| Formula | System | Functional | Remark | Result |
|---|---|---|---|---|
| In/Nb-codoped Hf0.5Zr0.5O2 in the antipolar Pbca phase, 12.5 cation% In and 12.5 cation% Nb | no applied stress, one SQS realization with cell contents Hf12Zr12In4Nb4O64 | r2SCAN+rVV10 | - | effective coordination number (ECN) of Nb 6.6; mean bond length around Nb 2.047 angstrom; effective coordination number (ECN) of O 3.4; mean bond length around O 2.128 angstrom |
| tetragonal Hf0.5Zr0.5O2 (P42/nmc) with cation sites 12.5% occupied by Nb and 3.12% vacant as charge compensation | no applied stress, one SQS realization with cell contents Zr14Hf13Nb4O64 | r2SCAN+rVV10 | the tetragonal cell is distorted, and is tetragonal only on average | effective coordination number (ECN) of Nb 5.3; mean bond length around Nb 1.968 angstrom; effective coordination number (ECN) of Hf 6.9; mean bond length around Hf 2.144 angstrom; effective coordination number (ECN) of Zr 6.4; mean bond length around Zr 2.136 angstrom |
| perovskite-structured AgNbO3 | fully relaxed, space group P21/c | r2SCAN+rVV10 | not checked against measurements | ECN of Nb 5.5; largest deviation of Nb from its ideal lattice site 0.20 angstrom; largest deviation of O from its ideal lattice site 0.38 angstrom |